Computed values

When tetragonal HfTiCu (space group #107) is calculated with hybrid DFT (HSE06), the single-crystal elastic constant C13 is 94.90 GPa, the single-crystal elastic constant C33 is 170.6 GPa, the single-crystal elastic constant C44 is 73.31 GPa, the Voigt-Reuss-Hill Poisson ratio ν$_{VRH}$ is 0.292, the speed of sound (longitudinal, polycrystalline) is 4.643 km/s and the shear sound speed (polycrystalline) is 2.515 km/s. When rhombohedral calcium hexafluoroplumbate (space group #148) is calculated with DFT-PBEsol (remark: doubtful: it relaxed to a cell whose proportions differ from the given one's by over 8%), the single-crystal elastic constant C13 is 7.46 GPa, the single-crystal elastic constant C33 is 29.04 GPa, the single-crystal elastic constant C44 is 18.18 GPa, the Voigt-Reuss-Hill Poisson ratio ν$_{VRH}$ is -0.010, the speed of sound (longitudinal, polycrystalline) is 2.316 km/s and the shear sound speed (polycrystalline) is 1.646 km/s. When ScIn2AlN4 (space group R-3m) is calculated with DFT-PBEsol, the single-crystal elastic constant C13 is 99.63 GPa, the single-crystal elastic constant C33 is 407.7 GPa, the single-crystal elastic constant C44 is 101.0 GPa, the Voigt-Reuss-Hill Poisson ratio ν$_{VRH}$ is 0.259, the speed of sound (longitudinal, polycrystalline) is 7.358 km/s and the shear sound speed (polycrystalline) is 4.196 km/s. We ran DFT (r2SCAN) on tetragonal Pd$_{2}$CuIn (space group #123) and found that its single-crystal elastic constant C13 is 129.5 GPa, its single-crystal elastic constant C33 is 200.4 GPa, its single-crystal elastic constant C44 is 79.52 GPa, its Voigt-Reuss-Hill Poisson ratio ν$_{VRH}$ is 0.329, its speed of sound (longitudinal, polycrystalline) is 4.667 km/s and its shear sound speed (polycrystalline) is 2.358 km/s. We ran DFT-PBEsol on rhombohedral YZnAsO (space group #166) and found that its single-crystal elastic constant C13 is 54.70 GPa, its single-crystal elastic constant C33 is 182.1 GPa, its single-crystal elastic constant C44 is 47.29 GPa, its Voigt-Reuss-Hill Poisson ratio ν$_{VRH}$ is 0.272, its speed of sound (longitudinal, polycrystalline) is 5.333 km/s and its shear sound speed (polycrystalline) is 2.983 km/s. We ran DFT-PBEsol on tetragonal TiZrAg (space group #107) and found that its single-crystal elastic constant C13 is 107.7 GPa, its single-crystal elastic constant C33 is 150.3 GPa, its single-crystal elastic constant C44 is 72.33 GPa, its free-carrier plasma energy averaged over all directions is 3.684 eV, its bare in-plane plasma frequency ω$_{p}$,ab is 3.414 eV and its ħω_p,c is 4.171 eV. We ran GFN1-xTB (tight binding) on tetragonal SnSi$_{9}$ (space group #82) and found that its single-crystal elastic constant C13 is 65.11 GPa, its single-crystal elastic constant C33 is 128.8 GPa, its single-crystal elastic constant C44 is 53.99 GPa, its Voigt-Reuss-Hill Poisson ratio ν$_{VRH}$ is 0.284, its H$_{V}$ (empirical estimate) is 6.560 GPa and its speed of sound (longitudinal, polycrystalline) is 7.275 km/s. We ran DFT-PBEsol on AgScS2 (space group P3m1) and found that its single-crystal elastic constant C13 is 65.04 GPa, its single-crystal elastic constant C33 is 126.0 GPa, its single-crystal elastic constant C44 is 12.62 GPa, its Voigt-Reuss-Hill Poisson ratio ν$_{VRH}$ is 0.381, its speed of sound (longitudinal, polycrystalline) is 4.896 km/s and its shear sound speed (polycrystalline) is 2.146 km/s. We ran DFT-PBEsol on trigonal RbK2I3 (space group P-3m1) and found that its single-crystal elastic constant C13 is 9.64 GPa, its single-crystal elastic constant C33 is 16.22 GPa, its single-crystal elastic constant C44 is 9.60 GPa, its Voigt-Reuss-Hill Poisson ratio ν$_{VRH}$ is 0.288, its speed of sound (longitudinal, polycrystalline) is 2.409 km/s and its shear sound speed (polycrystalline) is 1.315 km/s. When tetragonal Mo$_{2}$IrNi (space group #123) is calculated with DFT (r2SCAN), the single-crystal elastic constant C13 is 220.5 GPa, the single-crystal elastic constant C33 is 456.2 GPa, the single-crystal elastic constant C44 is 176.3 GPa, the Voigt-Reuss-Hill Poisson ratio ν$_{VRH}$ is 0.295, the speed of sound (longitudinal, polycrystalline) is 6.009 km/s and the shear sound speed (polycrystalline) is 3.238 km/s. When rhombohedral RbLaIn$_{2}$Cl$_{6}$ (space group #146) is calculated with hybrid DFT (HSE06), the single-crystal elastic constant C13 is 7.10 GPa, the single-crystal elastic constant C33 is 10.20 GPa, the single-crystal elastic constant C44 is 4.27 GPa, the Voigt-Reuss-Hill Poisson ratio ν$_{VRH}$ is 0.371, the speed of sound (longitudinal, polycrystalline) is 2.192 km/s and the shear sound speed (polycrystalline) is 0.993 km/s. When PbBi2O4 (space group R-3m) is calculated with rVV10, the single-crystal elastic constant C13 is 36.83 GPa, the single-crystal elastic constant C33 is 76.26 GPa, the single-crystal elastic constant C44 is 15.29 GPa and the Voigt-Reuss-Hill Poisson ratio ν$_{VRH}$ is 0.396. When trigonal Ba$_{2}$SrSb$_{2}$ (space group #164) is calculated with vdW-DF-cx, the single-crystal elastic constant C13 is 20.23 GPa, the single-crystal elastic constant C33 is 44.17 GPa, the single-crystal elastic constant C44 is 15.12 GPa, the Voigt-Reuss-Hill Poisson ratio ν$_{VRH}$ is 0.338, the speed of sound (longitudinal, polycrystalline) is 3.057 km/s and the shear sound speed (polycrystalline) is 1.512 km/s. When hexagonal TaPtCu (space group #187) is calculated with DFT-PBEsol, the single-crystal elastic constant C13 is 110.5 GPa, the single-crystal elastic constant C33 is 498.9 GPa, the single-crystal elastic constant C44 is 53.22 GPa, the free-carrier plasma energy averaged over all directions is 6.132 eV, the bare in-plane plasma frequency ω$_{p}$,ab is 5.459 eV and the ħω_p,c is 7.293 eV. We ran DFT-PBEsol on tetragonal Ag$_{3}$Cu (space group #139) and found that its single-crystal elastic constant C13 is 113.8 GPa, its single-crystal elastic constant C33 is 155.3 GPa, its single-crystal elastic constant C44 is 54.33 GPa and its Voigt-Reuss-Hill Poisson ratio ν$_{VRH}$ is 0.381. We ran hybrid DFT (HSE06) on tetragonal TiPt$_{2}$Cu (space group #139) and found that its single-crystal elastic constant C13 is 183.5 GPa, its single-crystal elastic constant C33 is 317.5 GPa, its single-crystal elastic constant C44 is 120.7 GPa, its Voigt-Reuss-Hill Poisson ratio ν$_{VRH}$ is 0.310, its speed of sound (longitudinal, polycrystalline) is 4.931 km/s and its shear sound speed (polycrystalline) is 2.585 km/s. We ran optB88-vdW on rhombohedral RbLi2PBr6 (space group R-3) and found that its single-crystal elastic constant C13 is 10.03 GPa, its single-crystal elastic constant C33 is 22.62 GPa, its single-crystal elastic constant C44 is 6.53 GPa, its Voigt-Reuss-Hill Poisson ratio ν$_{VRH}$ is 0.287, its speed of sound (longitudinal, polycrystalline) is 2.978 km/s and its shear sound speed (polycrystalline) is 1.629 km/s. We ran DFT-PBEsol on hexagonal scandium monoselenide (space group #194) and found that its single-crystal elastic constant C13 is 75.71 GPa, its single-crystal elastic constant C33 is 157.1 GPa, its single-crystal elastic constant C44 is 80.25 GPa, its Voigt-Reuss-Hill Poisson ratio ν$_{VRH}$ is 0.256, its speed of sound (longitudinal, polycrystalline) is 5.583 km/s and its shear sound speed (polycrystalline) is 3.196 km/s. When W2SiP (space group P4mm) is calculated with DFT-PBEsol, the single-crystal elastic constant C13 is 149.4 GPa, the single-crystal elastic constant C33 is 469.4 GPa, the single-crystal elastic constant C44 is 180.7 GPa, the free-carrier plasma energy averaged over all directions is 5.145 eV, the bare in-plane plasma frequency ω$_{p}$,ab is 4.995 eV and the ħω_p,c is 5.433 eV. We ran hybrid DFT (HSE06) on rhombohedral LaCu$_{2}$Si (space group #166) and found that its single-crystal elastic constant C13 is 51.08 GPa, its single-crystal elastic constant C33 is 124.8 GPa, its single-crystal elastic constant C44 is 27.43 GPa, its Voigt-Reuss-Hill Poisson ratio ν$_{VRH}$ is 0.295, its speed of sound (longitudinal, polycrystalline) is 4.684 km/s and its shear sound speed (polycrystalline) is 2.524 km/s. We ran DFT-PBEsol on rhombohedral Ca$_{4}$As$_{2}$BrI (space group #166) and found that its single-crystal elastic constant C13 is 19.61 GPa, its single-crystal elastic constant C33 is 51.31 GPa, its single-crystal elastic constant C44 is 19.11 GPa, its Voigt-Reuss-Hill Poisson ratio ν$_{VRH}$ is 0.246, its speed of sound (longitudinal, polycrystalline) is 4.079 km/s and its shear sound speed (polycrystalline) is 2.369 km/s. We ran DFT-PBEsol on MgHg2ZnS4 (space group I-42m) and found that its single-crystal elastic constant C13 is 55.89 GPa, its single-crystal elastic constant C33 is 75.02 GPa, its single-crystal elastic constant C44 is 28.46 GPa, its Voigt-Reuss-Hill Poisson ratio ν$_{VRH}$ is 0.361, its speed of sound (longitudinal, polycrystalline) is 3.996 km/s and its shear sound speed (polycrystalline) is 1.861 km/s. When rhombohedral Cd$_{3}$Be$_{2}$S$_{4}$Se (space group #160) is calculated with DFT-PBEsol, the single-crystal elastic constant C13 is 47.94 GPa, the single-crystal elastic constant C33 is 150.8 GPa, the single-crystal elastic constant C44 is 15.48 GPa, the Voigt-Reuss-Hill Poisson ratio ν$_{VRH}$ is 0.359, the speed of sound (longitudinal, polycrystalline) is 4.527 km/s and the shear sound speed (polycrystalline) is 2.125 km/s. We ran DFT-PBEsol on trigonal Al$_{2}$WO$_{6}$ (space group #162) and found that its single-crystal elastic constant C13 is 167.9 GPa, its single-crystal elastic constant C33 is 431.5 GPa, its single-crystal elastic constant C44 is 218.3 GPa, its Voigt-Reuss-Hill Poisson ratio ν$_{VRH}$ is 0.226, its speed of sound (longitudinal, polycrystalline) is 8.584 km/s and its shear sound speed (polycrystalline) is 5.110 km/s. When tetragonal Hf$_{5}$Cr (space group #123) is calculated with DFT-PBEsol, the single-crystal elastic constant C13 is 93.14 GPa, the single-crystal elastic constant C33 is 144.9 GPa, the single-crystal elastic constant C44 is 53.23 GPa, the maximum local spin moment is 1.065 μB, the Voigt-Reuss-Hill Poisson ratio ν$_{VRH}$ is 0.335 and the speed of sound (longitudinal, polycrystalline) is 3.616 km/s. When Y3Fe2Hg (space group P4/mmm) is calculated with DFT-PBEsol (remark: not the ground state), the single-crystal elastic constant C13 is 56.43 GPa, the single-crystal elastic constant C33 is 106.5 GPa, the single-crystal elastic constant C44 is 25.95 GPa, the maximum local spin moment is 1.792 μB, the Voigt-Reuss-Hill Poisson ratio ν$_{VRH}$ is 0.328 and the speed of sound (longitudinal, polycrystalline) is 3.670 km/s. We ran DFT-PBEsol on rhombohedral Fe$_{3}$Mo$_{3}$Pt$_{2}$ (space group #155) and found that its single-crystal elastic constant C13 is 194.6 GPa, its single-crystal elastic constant C33 is 251.2 GPa, its single-crystal elastic constant C44 is 110.7 GPa, its maximum local spin moment is 1.438 μB, its Voigt-Reuss-Hill Poisson ratio ν$_{VRH}$ is 0.348 and its speed of sound (longitudinal, polycrystalline) is 5.049 km/s. When ZrRu2Sb (space group P4/mmm) is calculated with DFT-PBEsol, the single-crystal elastic constant C13 is 159.0 GPa, the single-crystal elastic constant C33 is 318.9 GPa, the single-crystal elastic constant C44 is 71.41 GPa, the free-carrier plasma energy averaged over all directions is 3.679 eV, the bare in-plane plasma frequency ω$_{p}$,ab is 2.792 eV and the ħω_p,c is 5.002 eV. When trigonal TiSi$_{3}$C$_{4}$ (space group #156) is calculated with GFN1-xTB (tight binding), the single-crystal elastic constant C13 is 97.51 GPa, the single-crystal elastic constant C33 is 337.1 GPa, the single-crystal elastic constant C44 is 61.66 GPa, the Voigt-Reuss-Hill Poisson ratio ν$_{VRH}$ is 0.292, the speed of sound (longitudinal, polycrystalline) is 9.698 km/s and the shear sound speed (polycrystalline) is 5.256 km/s. We ran DFT-PBEsol on trigonal Sc$_{2}$N (space group #164) and found that its single-crystal elastic constant C13 is 31.70 GPa, its single-crystal elastic constant C33 is 192.6 GPa, its single-crystal elastic constant C44 is 4.22 GPa and its Voigt-Reuss-Hill Poisson ratio ν$_{VRH}$ is 0.359. We ran DFT-PBEsol on tetragonal NbRh$_{2}$Pd (space group #123) and found that its single-crystal elastic constant C13 is 202.3 GPa, its single-crystal elastic constant C33 is 391.7 GPa, its single-crystal elastic constant C44 is 165.7 GPa, its free-carrier plasma energy averaged over all directions is 4.794 eV, its bare in-plane plasma frequency ω$_{p}$,ab is 4.899 eV and its ħω_p,c is 4.577 eV. We ran HISS on tetragonal LiCd$_{2}$InS$_{4}$ (space group #121) and found that its single-crystal elastic constant C13 is 44.96 GPa, its single-crystal elastic constant C33 is 68.56 GPa, its single-crystal elastic constant C44 is 29.44 GPa, its Voigt-Reuss-Hill Poisson ratio ν$_{VRH}$ is 0.332, its speed of sound (longitudinal, polycrystalline) is 4.315 km/s and its shear sound speed (polycrystalline) is 2.165 km/s.